Compound  Symmetry  System  Functional  Remark  Substitution energy E_sub [eV]
trigonal silver fulminate (AgCNO)  R-3  Cu-for-Ag substitution (CuAg), substitution level 1/6  HSE06 hybrid DFT  -  -0.26
orthorhombic C5GeSi6  C222  P-for-C substitution (PC) (site 3 of 3), substitution level 1/20  DFT-LDA  doubtful: it includes the strain energy of another functional's geometry  0.44
trigonal CIn2NV4  P-3m1  O-for-C substitution (O_C), substitution level 1/4  DFT (PBEsol)  -  -1.74
MgCd3Hg2S6  Cm  Ga substituting for Hg (site 1 of 2), 1 in 6  MACE-MPA-0 (machine-learned potential)  -  -1.09